{"formula": "Co2Si", "sg": "Pnma", "case": "antisite disorder, long-range order parameter 0.51, where 1 is ordered and 0 random, begun with parallel moments", "xc": "LDA on PBEsol geometries", "remark": "any ferromagnetism of this host is weak, and may not be real; a cell changed shape, which a film might not allow", "mean absolute value of the on-site magnetic moments mi [μB]": 0.27, "maximum absolute atomic magnetic moment [μB]": 1.40}